Crystal  Symmetry  Functional  ΔH_f [eV atom⁻¹]
YSc₂Ga₃N₆  Cm  r2SCAN  -1.07